DFT results

GGA-PBE gives hexagonal intermetallic Li2BaIr3 in P6/mmm, #191 a calculated electronic band gap of 0.00 eV. the study of a defect (r2SCAN+rVV10, against HSE06's band edges) predicts that a H_{i} center in monoclinic Rb2AgSbCl6 in P2_1/c, #14 has a ΔHf of the defect at EF = E_VBM + Eg/2 in its most favorable growth limit of 1.60 eV and an E_f(H_i⁺, EF = E_VBM) of 0.79 eV. r²SCAN predicts that the delafossite AgCoO2 (01-12) surface in R-3m, #166 (spin-unpolarized) has a valence band maximum below the vacuum level of 4.78 eV. VASP (PBEsol with hybrid band edges) gives lithium-doped ZnTe with a dopant concentration of 10^19.3 cm⁻³, grown at 1000 °C with anion share 0.2 and a hydrogen partial pressure of 10^0 bar a log10 of the free hole concentration p in cm⁻³ of 17.64, an acceptor level above the valence band maximum of 0.0447 eV, a base-10 logarithm of the equilibrium solubility in cm⁻³ of 21.08 and a supersaturation Δμ of -0.328 eV.